Simulation summary

crystal & space group & system & functional & remark & result \\
\hline
Zn$_6$Pt$_3$Ba$_2$ & P31m, #157 & neutral hydrogen interstitial (H$_{i}$), 33-atom host supercell & DFT (r2SCAN) & - & electronic density of states near the Fermi level (within about 0.4 eV) 0.352 states/eV per atom \\
Nb$_4$Ta$_2$C$_3$ & Cm, #8 & molybdenum-for-niobium substitution (Mo$_{Nb}$) (site 4 of 4), substituted fraction x = 1/12 & MS0 & doubtful: it includes the strain energy of another functional's geometry & substitution energy E$_{sub}$ 0.7 eV \\
BiScSr$_2$O$_6$ & R$\bar{3}$, #148 & (11$\bar{2}$0) face, film 5.8 angstroms in thickness & HSEsol & - & EA 3.4 eV \\
GaNi$_2$La$_2$ & Cmmm, #65 & (110) face, film 11.3 angstroms in thickness & HSEsol+SOC & - & calculated energy band gap 0.0 eV \\
Zr$_4$HfSe$_7$Te$_3$ & P3m1, #156 & bismuth-for-zirconium substitution (Bi$_{Zr}$) (site 1 of 4), doped with 8.33% bismuth & HSE06+D3(BJ) & doubtful: the average over energy may be far from the value at the Fermi level itself, and can even change the other way & electronic density of states near the Fermi level (within about 0.4 eV) 0.140 states/eV per atom \\
Ga$_2$AsSb & P2$_1$, #4 & (100) face, film 3.8 angstroms in thickness & DFT (r2SCAN) & - & EA 3.9 eV \\
Ba3Pd2Cu2 & C2/m & - & PET-OMat-S (machine-learned potential) & - & average volume per atom 29 Å³ per atom \\
InCl3 & - & sheet & hybrid DFT (HSE06) & - & EA 3.8 eV \\
VMn$_2$PO$_7$ & Cm, #8 & aluminum-for-manganese substitution (Al$_{Mn}$), substituted fraction x = 1/8 & DFT-PBEsol & doubtful: the cell isn't fully relaxed & substitution energy E$_{sub}$ -2.8 eV \\
AlCu$_4$WTi$_2$ & P2$_1$/m, #11 & (010) face, film 6.7 angstroms in thickness & DFT-PBEsol & - & E$_{surf}$ 2.2 J m⁻² \\
Ni$_7$Mo$_6$ & R$\bar{3}$m, #166 & - & DFT-PBEsol & - & average volume per atom 12 Å³ per atom \\
MgSrGe$_3$ & Cmcm, #63 & (001) face, film 4.0 angstroms in thickness & DFT-PBEsol & doubtful & electronic density of states near the Fermi level (within about 0.2 eV) 0.387 states/eV per atom \\